First-principles data

r²SCAN+rVV10 with HSE06 band edges predicts that Ta on the Ge site (TaGe) in orthorhombic germanium monoselenide (remark: spin-orbit coupling matters here, and is left out; less sure for a partly filled d or f shell; a charge may not be stable) has a (−/2−) thermodynamic transition level above the valence band edge of 1.23 eV and a (−/2−) thermodynamic transition level below the conduction band edge of 0.12 eV. r²SCAN+rVV10 gives one Rh atom on free-standing monolayer 1H-MoS2 with a vacancy of one Mo and three of its S neighbours (cut from the upper face) (at the transition state for passing through) (remark: the top is a crossing of two electronic states) a deformation energy, E$_{def}$, of the 2D sheet of 1.47 eV. PBEsol on rescaled r²SCAN geometries gives a freestanding 1.09-nm-diameter nanowire oriented along the [110] direction of Ta (tantalum metal) [Im-3m] (24 atoms per repeat, 300 K, current along the wire) (remark: not checked against measurements; functionals differ widely on its moments) a ballistic conductance at -0.2 eV relative to the Fermi level of 8.92 G₀, a ballistic conductance at -0.1 eV relative to the Fermi level of 11.2 G₀, a ballistic conductance at +0.1 eV relative to the Fermi level of 11.0 G₀ and a ballistic conductance at +0.2 eV relative to the Fermi level of 7.41 G₀. CCSD(T)//ωB97X-D3(BJ) predicts that the gas-phase dissociative electron attachment e⁻ + c-C2H4O → C2H3O (SMILES [CH]1CO1) + H⁻ (parent molecule: ethylene oxide) (remark: not checked against measurements) has a thermochemical reaction threshold ΔE(0 K) of 3.70 eV.